Simulation summary

Calculations on InAlO₃ (R-3c, #167) with GW (G₀W₀@PBE) yield a computed band-gap energy of 3.65 eV.

With HSE, we obtain for a 2D slab of CdBiSbTe₄ a computed minimum direct energy gap of 1.236 eV.

With PET-OMat-S (machine-learned potential), we obtain for CoPtTe₂ (P-3m1, #164) a lowest Γ-point phonon frequency excluding acoustic modes (imaginary reported as negative) of 48.07 cm^-1.

Calculations on cesium hydrogen sulfate (P2₁/c, #14) (-2.4% [100] uniaxial strain) with PBEsol+D3(BJ) yield a computed band-gap energy of 5.68 eV.

With GLLB-SC, we obtain for ordered Ge₁.₅Si₁.₅N₄ (P31c, #159) ((0001) plane strained biaxially by +1%) a hole effective mass m_h* harmonically averaged over directions of 1.612 m_e.

With SCAN, we obtain for AuCu₄Al₅ (Cm, #8) a DOS near E_F (about ±0.2 eV) of 0.210 states/eV per atom.

Calculations on TaWS₃Se (P3m1, #156) ((0001) plane strained biaxially by -0.5%) with PBE+D3(BJ) yield a DOS near E_F (about ±0.2 eV) of 0.405 states/eV per atom, a strain energy of 0.818 meV/atom and an average in-plane normal stress (+ tensile, − compressive) of -1.320 GPa.

Calculations on ordered Hf₀.₄Zr₀.₂Ti₀.₄O₂ (R3m, #160) with vdW-DF yield a hole effective mass m_h* harmonically averaged over directions of 0.776 m_e.

With PBEsol+D3(BJ), we obtain for ordered Mg₀.₅Zn₀.₅O (P3m1, #156) a ΔE relative to the Cm configuration of 2.231 meV/atom.

Calculations on rhombohedral perovskite cesium germanium chloride ((0001) plane strained biaxially by +1.5%) with HSE06@PBE yield a computed minimum direct energy gap of 2.912 eV.

With GGA-PBEsol, we obtain for a 2D slab of TiSnS₂Se₂ a vacuum work function of 5.90 eV.

With DFT-LDA, we obtain for K₂AgSbBr₆ (Fm-3m, #225) (2 GPa) a computed band-gap energy of 0.32 eV.

With GGA-PBEsol, we obtain for ZrHf2NbN4 (Cmmm) a DOS near E_F (about ±0.2 eV) of 0.369 states/eV per atom.

With GGA-PBE, we obtain for Na₃In₂Cl₅ (C2/m, #12) a mass density of 2.903 g/cm3, a mean NN distance of 2.870 Å, a lattice parameter a of 14.50 Å, a cell parameter along the b axis of 4.178 Å, a c-axis lattice parameter of 10.33 Å and a cell angle beta (conventional cell) of 119.6 °.

With RPBE, we obtain for BaSc₂Si₂ (P4mm, #99) a computed minimum direct energy gap of 0.795 eV.

With rigid-ion Morse (force field), we obtain for Cu₂ZnSiO₄ (P-3m1, #164) a mean atomic volume of 10.8 Å3/atom.

Calculations on MnTl2O4 (Fd-3m) with PBE+U yield a computed lowest unoccupied minus highest occupied band energy on the Brillouin-zone sampling grid (can exceed the band gap, 0 if smaller than 0.1 eV) of 0.00 eV.

With LAK, we obtain for PbSrHf₂O₆ (P-6m2, #187) (constrained to the PbSrPt₂O₆ lattice) a computed minimum direct energy gap of 3.222 eV.

Calculations on LaLuF₆ (P2/m, #10) (+2.4% [010] uniaxial strain) with GGA-PBE yield a lattice parameter a of 4.481 Å, a cell parameter along the b axis of 4.147 Å, a c-axis lattice parameter of 6.950 Å, a mass density of 5.503 g/cm3, a mean NN distance of 2.266 Å and a shortest bond length from La to its first coordination sphere of 2.241 Å.

With GGA-PBE, we obtain for zinc silicon nitride (R3m, #160) a mean atomic volume of 10.8 Å3/atom.

With PBE+U, we obtain for FeCoC₂O₆ (P-1, #2) a magnetic moment per atom of 0.00 Bohr magnetons per atom.

With GGA-PBE, we obtain for CuSi₄ (Ccce, #68) a DOS near E_F (about ±0.4 eV) of 0.313 states/eV per atom.

With GGA-PBE, we obtain for cubic perovskite potassium nickel trifluoride (+2.4% [110] uniaxial strain) (remark: doubtful) a hole effective mass m_h* harmonically averaged over directions of 9.106 m_e.

With DFT-LDA, we obtain for ellisite (Tl₃AsS₃) (R3m, #160) (remark: doubtful: it includes the strain energy of another functional's geometry) a ΔH_f of -0.29 eV atom⁻¹.